Relaxed structures from a DFT study of the aqueous cleavage of the Ti-O bond of Ti(OH)F2-OTi(OH)3 (a cluster model of TiO2) by water; 3 further explicit waters, hydrolysis

They can include metastable forms and fragments. Learned potentials proposed many of the starting structures.

The reactants' complex (2 F, 12 H, 9 O and 2 Ti atoms, singlet), relaxed in B3LYP-D4 in a continuum of water:
25
pbc="F F F"
O 0.291 3.2 -1.668
Ti 0.164 1.793 -0.537
O 1.747 0.885 -0.614
O -0.14 2.31 1.205
O -1.161 0.652 -0.977
Ti -2.051 -0.885 -0.587
O -2.062 -1.305 1.154
F -3.733 -0.13 -0.686
F -2.52 -2.133 -1.849
O 1.559 -1.154 1.215
O -0.35 0.061 2.722
O -0.168 -1.928 -0.728
O 1.344 -0.941 -2.745
H -0.399 3.519 -2.273
H 1.858 0.162 0.053
H 0.066 3.187 1.564
H -1.475 -0.826 1.805
H 0.985 -0.785 1.93
H 2.213 -1.726 1.643
H -0.461 0.18 3.677
H -0.299 0.965 2.322
H 0.452 -1.733 0.02
H 0.349 -1.693 -1.543
H 2.143 -1.44 -2.974
H 1.647 -0.236 -2.13

The products' complex (2 F, 12 H, 9 O and 2 Ti atoms, singlet), relaxed in B3LYP-D4 in a continuum of water:
25
pbc="F F F"
O -1.444 0.114 -1.658
Ti -0.088 -1.152 -1.995
O -0.102 -2.357 -0.662
O -0.272 -1.924 -3.627
O 1.459 -0.229 -1.933
Ti 0.486 2.065 0.886
O 1.691 0.969 0.528
F 0.347 2.116 2.721
F 1.194 3.758 0.692
O -0.396 2.472 -1.002
O -1.254 0.918 0.945
O 1.298 -1.571 1.512
O -1.105 -1.04 2.693
H -2.307 0.069 -2.101
H 0.429 -2.186 0.163
H -0.642 -2.809 -3.783
H 1.655 0.236 -1.077
H 0.172 2.918 -1.651
H -0.802 1.681 -1.451
H -1.506 0.496 0.087
H -1.253 0.19 1.643
H 1.564 -0.669 1.206
H 2.107 -2.011 1.814
H -0.194 -1.326 2.444
H -1.037 -0.726 3.608

The products' complex (2 F, 12 H, 9 O and 2 Ti atoms, singlet), relaxed in B3LYP-D4 in a continuum of water:
25
pbc="F F F"
O 1.887 0.148 1.433
Ti 1.864 -1.464 -0.06
O 0.188 -1.864 0.7
O 1.896 -0.042 -1.263
O 3.346 -1.99 0.901
Ti -1.288 1.988 0.242
O 0.191 2.104 1.003
F -2.526 2.371 1.574
F -1.456 3.612 -0.645
O -1.719 -0.057 0.751
O -0.486 1.086 -1.485
O -3.237 1.465 -1.148
O 1.855 -2.812 -1.29
H 1.235 0.901 1.301
H -0.234 -2.687 0.406
H 2.526 0.69 -1.157
H 3.752 -2.845 0.69
H -0.972 -0.731 0.741
H -2.176 -0.163 1.599
H 0.408 0.635 -1.437
H -1.066 0.555 -2.052
H -3.796 0.768 -0.769
H -3.831 2.221 -1.276
H 1.817 -0.123 2.361
H 1.823 -3.767 -1.122

The reactants' complex (2 F, 12 H, 9 O and 2 Ti atoms, singlet), relaxed in B3LYP-D4 in a continuum of water:
25
pbc="F F F"
O 2.749 2.132 -0.35
Ti 1.579 0.732 -0.618
O 2.565 -0.145 -1.908
O 1.968 -0.333 0.891
O -0.079 -0.192 -0.942
Ti -1.471 -0.98 -0.215
O -1.874 0.422 1.005
F -1.283 -2.738 -0.831
F -2.779 -0.587 -1.454
O 0.223 1.979 0.654
O -0.187 -1.741 1.406
O 0.679 2.088 -2.177
O -3.085 -2.084 1.004
H 2.548 3.038 -0.073
H 2.259 -0.992 -2.268
H 2.526 0.024 1.599
H -2.292 0.303 1.87
H 0.621 2.284 1.483
H -0.599 1.464 0.906
H 0.691 -1.257 1.331
H 0.021 -2.683 1.297
H 1.323 2.553 -2.734
H 0.08 1.631 -2.789
H -3.192 -1.866 1.943
H -2.993 -3.05 0.969

The reactants' complex (2 F, 12 H, 9 O and 2 Ti atoms, singlet), relaxed in B3LYP-D4 in a continuum of water:
25
pbc="F F F"
O 2.838 2.071 0.065
Ti 1.69 0.696 -0.374
O 2.821 -0.164 -1.551
O 1.875 -0.408 1.145
O 0.068 -0.197 -0.911
Ti -1.416 -0.965 -0.366
O -1.93 0.414 0.838
F -1.199 -2.72 -0.975
F -2.567 -0.516 -1.737
O 0.211 1.945 0.75
O -0.348 -1.787 1.379
O 1.001 2.086 -2.005
O -3.177 -2.046 0.672
H 2.613 2.968 0.352
H 2.572 -1.014 -1.946
H 2.379 -0.096 1.912
H -2.422 0.255 1.657
H 0.518 2.239 1.621
H -0.64 1.439 0.903
H 0.54 -1.318 1.419
H -0.145 -2.73 1.272
H 1.713 2.544 -2.481
H 0.468 1.645 -2.687
H -3.968 -1.514 0.858
H -3.495 -2.827 0.191
